We ran PET-MAD-S 1.6 (machine-learned potential) on Zr$_5$Pt$_3$ (P-4m2) and found that its ΔH$_f$ is -0.74 eV/atom. When Zr$_3$S$_2$Se$_4$ (P-3m1) is calculated with r²SCAN+rVV10, the ΔH$_f$ is -1.67 eV/atom. When Mg$_2$Sn$_2$GeO$_8$ (C2) is calculated with DFT (PBEsol), the ΔH$_f$ is -2.01 eV/atom. We ran r²SCAN+rVV10 on NiPtAl2 (I-4m2) and found that its ΔH$_f$ is -0.79 eV/atom. When BaCaMg2 (P4/mmm) is calculated with DFT (PBEsol), the ΔH$_f$ is -0.04 eV/atom. When SrCa$_2$Zn$_3$ (P4/mmm) is calculated with HSE06 hybrid DFT, the ΔH$_f$ is -0.16 eV/atom. When Mg$_2$PtSn (P6$_3$/mmc) is calculated with HSE06 hybrid DFT, the ΔH$_f$ is -0.66 eV/atom. When BaB$_2$PbO$_6$ (R-3) is calculated with MACE-MPA-0 (machine-learned potential), the ΔH$_f$ is -2.30 eV/atom. When KAsTe$_2$ (R3m) is calculated with LAK (remark: doubtful: it includes the strain energy of another functional's geometry), the ΔH$_f$ is -0.35 eV/atom. When Ga6As5N (P31m) is calculated with PET-OMAD-S (machine-learned potential), the ΔH$_f$ is -0.28 eV/atom. We ran r2SCAN meta-GGA on RbGaBr6 (P1) and found that its ΔH$_f$ is -1.17 eV/atom. We ran MS1 on CoIn$_2$ (P4/mmm) and found that its ΔH$_f$ is 0.02 eV/atom.